SnY [Cmcm] by DFT (r2SCAN) → heat of formation -0.87 eV per atom
Hf2Zr2CN2 [P2], 2 + 2 superlattice by DFT (r2SCAN) → average DOS within approximately ±0.4 eV of the Fermi level 0.475 states/eV per atom